In the lab, O3PbTi (P4mm) shows a formation enthalpy of -286.5 kcal/mol (distorted CaTiO3 type, 298 K). According to DFT (r2SCAN), tetragonal O3PbTi (P4mm) (remark: doubtful: it relaxed to a cell whose proportions differ from the given one's by over 8%) has a formation energy from the elements of -2.59 eV atom⁻¹.

At the DFT (LDA) level, Bi2STe2 (R3m) (remark: doubtful: it includes the strain energy of another functional's geometry) shows a formation energy from the elements of -0.26 eV atom⁻¹.

At the LAK level, BiO3Sc (R3c) (remark: doubtful: it includes the strain energy of another functional's geometry) shows a formation energy from the elements of -2.60 eV atom⁻¹.

At the DFT (r2SCAN) level, Cd3Se2Te (I4/mmm) (remark: doubtful: it includes the strain energy of another functional's geometry) shows a formation energy from the elements of -0.53 eV atom⁻¹.

At the DFT (PBE) level, Ag5CuIn2 (Pmm2) (remark: doubtful: it includes the strain energy of another functional's geometry) shows a formation energy from the elements of 0.00 eV atom⁻¹.

According to revTPSS, Pb4SeSnTe4 (R3m) (remark: doubtful: it includes the strain energy of another functional's geometry) has a formation energy from the elements of -0.41 eV atom⁻¹.

According to optB88-vdW, O3PbTa (Pm-3m) has a formation energy from the elements of -2.46 eV atom⁻¹.

According to MACE-MPA-0 (machine-learned potential), N6Nb4RuV (P3m1) has a formation energy from the elements of -0.67 eV atom⁻¹.

According to DFT (PBEsol), LuO3Sc (P-3m1) has a formation energy from the elements of -3.64 eV atom⁻¹.

At the AM05 level, NaLiLu2O4 (I-4m2) shows a formation energy from the elements of -2.91 eV atom⁻¹.

According to PBE+U, Cs2F4Fe (I4/mmm) has a formation energy from the elements of -2.83 eV atom⁻¹.

According to DFT (PBEsol), Al2BiO6Sc (P4/mmm) has a formation energy from the elements of -2.56 eV atom⁻¹.